Computed values

Formula  Space group  Case  Theory  Remark  Result
wurtzite GaN  P63mc  Hg on Ga's site, net spin 2 μB at charge +1 and 1 μB at charge 0  HSE06  such energies were too low in their lab check  vertical emission energy for radiative electron capture at charge state +1 2.58 eV; vertical hole photoionization energy of the defect in charge state +1 0.64 eV
alpha-quartz SiO2  P3_221  O interstitial complexed with an As substitutional on Si, q = +1, point group C1  PBEsol at r2SCAN's lattice  -  O–O bond length at the defect 1.466 angstrom
atomic Cl on the β-Si3N4(10-10) surface carrying 4.5 NH2 and 4.5 NH per nm²  -  adsorbate surface density 0.76 × 10¹⁸ m⁻²  r2SCAN+rVV10  -  net atoms-in-molecules (Bader) charge on the adsorbate -0.82 e; adsorption-induced vacuum level shift 1.03 eV; unsigned net spin moment of the adsorbate by Hirshfeld population analysis 0.00 Bohr magnetons
gaseous NbOF2⁺  -  singlet, cation of: difluorooxoniobium  ωB97X-D3(BJ)  -  ω_harm (mode 1 of 6, numbered by increasing wavenumber) 157 cm^-1; ω_harm (mode 2 of 6, numbered by increasing wavenumber) 242 cm^-1; ω_harm (mode 3 of 6, numbered by increasing wavenumber) 293 cm^-1; ω_harm (mode 4 of 6, numbered by increasing wavenumber) 784 cm^-1; ω_harm (mode 5 of 6, numbered by increasing wavenumber) 798 cm^-1; ω_harm (mode 6 of 6, numbered by increasing wavenumber) 1152 cm^-1
two FeB-type TiSi(010) electrodes joined by 7.7 F atoms per nm²  -  bottom-up layer sequence, 0° between close-packed rows  LAK + Landauer transport  the same calculation in r2SCAN missed its lab check on sharp joins of pure metals; an idealized interface  area-normalized resistance 6.48 fΩ m²; average reflection probability R 61.5 %; area-normalized Landauer conductance 0.09488 ×10¹⁵ S/m²
gaseous CF3NF2  -  name: pentafluoromethylamine  ωB97M-V//ωB97X-D3(BJ)  not checked against measurements; unsure, as CCSD(T) disagrees  vertical detachment energy (VDE) of the highly stretched anion 4.42 eV
a-In-Zn-O (cation ratio In:Zn = 1:3)  -  Zn atom (bonded to 4 O; to 5 O without the defect; 3.02 Å from the defect) at an O vacancy holding two H (charge +2; as one H on metal and a hydroxyl; the missing O was bonded to 1 In and 3 Zn; nearest metals Zn at 1.9 Å, Zn at 1.9 Å, In at 2.4 Å, Zn at 2.5 Å and Zn at 3.0 Å)  r2SCAN  not checked against measurements; a learned potential made the glass; without the cell's charged background, about 0.2 eV higher per unit of positive charge; with the core hole its sign may differ  Zn 1s XPS binding energy shift (initial-state approximation) referenced to the mean of all Zn sites in the defect-free film -0.20 eV; initial-state zinc 1s core-electron binding energy minus that of the same atom without the defect 0.01 eV
Langmuir–Hinshelwood step HF* + O* → OH* + F* on the (110) surface of Mo precovered with 6.2 O per nm²  -  A = 1.12 nm²  r2SCAN+rVV10//rev-vdW-DF2  not checked against measurements  ΔEr (each adsorbed species calculated separately) -0.80 eV